First-principles data

- a-InGaZnO (In:Ga:Zn = 1:1:2), Zn atom (neighbours O at 1.90, 1.92 and 2.05 Å; nearest metal Zn at 2.88 Å; 2.09 Å from the defect) at an O vacancy with one H 4.0 Å away (charge 0; as H on metal; the missing O was bonded to 2 In and 2 Zn; the metals nearest to the vacant site are Ga at 1.8 Å, In at 2.0 Å, Zn at 2.1 Å, Zn at 2.8 Å and Zn at 3.3 Å): LAK on r2SCAN geometries (remark: not checked against measurements; a learned potential made the glass; the isotropic part lacks core polarization; this form is never the stable one in HSE06) isotropic HFCC of ⁶⁷Zn 19.3 MHz, principal value of A(⁶⁷Zn) with the smallest magnitude 10.9 MHz, intermediate-magnitude ⁶⁷Zn A-tensor principal component 15.9 MHz, principal value of A(⁶⁷Zn) with the largest magnitude 31.1 MHz
- MgAl2O4 (Fd-3m), spinel structure, in shear on (111) along [11-2], other stresses relaxed: r²SCAN elastic strain energy per atom at a shear strain of 1.4% 0.4 meV atom⁻¹, elastic strain energy per atom at a shear strain of 3.5% 2.7 meV atom⁻¹, elastic strain energy per atom at a shear strain of 7% 10.4 meV atom⁻¹, elastic strain energy per atom at a shear strain of 10.5% 22.2 meV atom⁻¹, elastic strain energy per atom at a shear strain of 14% 37.3 meV atom⁻¹, elastic strain energy per atom at a shear strain of 17.5% 55.1 meV atom⁻¹
- In2O3 in the amorphous state, O atom (of a hydroxyl; neighbours In at 2.27 Å (which has 5 O), In at 2.30 Å (4 O), In at 2.31 Å (5 O); H at 0.985 Å; 0.99 Å from the defect) at an O vacancy holding two H (charge +2; as one H on metal and a hydroxyl; the missing O was bonded to 3 In; nearest metals In at 2.2 Å, In at 2.3 Å, In at 2.4 Å, In at 3.2 Å and In at 3.2 Å): HSE06 ΔSCF on r2SCAN geometries (remark: a learned potential made the glass; without the cell's charged background, about 0.2 eV higher per unit of positive charge) EB(O 1s) − ⟨EB(O 1s, defect-free film)⟩ 1.57 eV
- orthorhombic Si2CN4 (Aea2), silicon-site cobalt: HSE06 d_min(Co–N), q = -2 1.91 Å, magnitude of the Co displacement from its lattice site for defect charge -2 0.21 Å
- O adatoms on Al-terminated D023-ZrAl3(110), slab cell with a surface area of 1.47 nm²: RPBE//rev-vdW-DF2 (remark: not checked against measurements; the surface itself rearranges) integral formation energy per adsorbate at 21.1 nm⁻², referred to gaseous O2 -4.03 eV, integral formation energy per adsorbate at 21.8 nm⁻², referred to gaseous O2 -4.02 eV
- hexagonal wurtzite-phase CdSe, space group P6₃mc (No. 186), with Al on 6.25% of the Cd sites (1.1×10^21 cm^-3), periodic dopant array, charge state q = 0, cell fixed to the undoped r2SCAN+rVV10 lattice, no SOC: HSE06 on r2SCAN geometries (remark: this method missed its lab check; the Fermi level is uncertain) height of the Fermi level above the valence band top 2.975 eV, energy upshift ΔE of the fundamental absorption edge 1.482 eV
- aminated m-HfO2(001) surface with bridging NH2 and bridging OH coverages of 3.8 and 3.8 nm⁻², respectively, reacted HF (split into F (on Hf) and H (on N)), at a coverage of 0.95/nm²: r2SCAN on r2SCAN+rVV10 geometries (remark: the surface is metastable, as it has a lower form; other products may be lower) change in vacuum level on adsorption (after minus before) -0.36 eV
- gas-phase dissociative electron attachment e⁻ + Se(NH2)(NHtBu) → Se(NH2) + NHtBu⁻: PBE0-D3(BJ)//ωB97X-D3(BJ) (remark: not checked against measurements) reaction threshold energy from thermochemistry at 0 K 1.50 eV
- zinc-blende GaP (F-43m), As on Ga's site, charge -1, spin 1/2, about C3v symmetry, nucleus: Ga with 4 P at 2.35 to 2.37 Å, 3.14 Å from the atom with the most spin, mean of 3 alike: r2SCAN on HSE06 geometries (remark: the isotropic part lacks core polarization; in a test radical the isotropic part was over 25% off the all-electron value) Fermi contact term for ⁶⁹Ga -24.1 MHz, ⁶⁹Ga anisotropic hyperfine parameter b (A∥ = a + 2b) -1.93 MHz
- silicon-rich amorphous SiN:H containing 13 at.% hydrogen (modeled as Si52N56H16), reaction Si-H + NH3 → Si-NH2 + H2 of one molecule with one Si-H bond, at one 1.49 Å bond picked for a low transition state, with the attacked Si bonded to 2 H and 2 N, and the leaving H to 1 Si, at the transition state: r2SCAN+rVV10 (remark: the glass is a bond-switching model; other bonds change too) ν_imag (rest of the glass frozen) 518 cm⁻¹, distance between the attacked Si and the leaving H 2.79 Å, Si–N distance (attacked atom to the molecule's N) 1.76 Å, separation of the migrating hydrogen from the molecule-derived nitrogen 1.32 Å, H–H distance between the leaving and transferred atoms 0.95 Å
- an extra Re atom in amorphous TiB2, relaxed from the largest voids, mean over sites: PBEsol on r2SCAN geometries (remark: the same calculation in r2SCAN missed its lab check; a learned potential made the glass; the glass settled further at some sites; single hops understate the barrier to diffusion) lowest single-hop migration barrier 2.27 eV, E_sol at the TS of the minimum-barrier hop (vs. bulk Re) 1.78 eV
- gaseous Hf(iPr)(NMe2)3, name: tris(dimethylamido)(isopropyl)hafnium: binary-encounter-Bethe (BEB) theory on G0W0 levels//ωB97X-D3(BJ) (remark: not checked against measurements) peak electron-impact total ionization cross section (TICS) 41.3 Å², electron energy E_max at peak ionization cross section 71 eV